When trigonal MgPb₂Se₂Te [P3̄m1, no. 164] (+1.6% uniaxial strain along [0001]) is calculated with PET-MAD-S 1.6 (machine-learned potential), the lowest optical phonon at the zone centre (negative if imaginary) is 45.30 cm⁻¹.

We ran DFT (PBE) on a two-dimensional crystal of MoS₂ and found that its lowest optical phonon at the zone centre (negative if imaginary) is 276.5 cm⁻¹.

When TaNi2 [I4/mmm] (+2.25% biaxial strain in the (100) plane, other dimensions held) is calculated with DFT (PBE), the lowest optical phonon at the zone centre (negative if imaginary) is 154.3 cm⁻¹.

When SnSi3Ge4 [I-42m] (+2.4% shear strain between [001] and [110]) is calculated with GFN1-xTB (tight binding), the lowest optical phonon at the zone centre (negative if imaginary) is 59.27 cm⁻¹.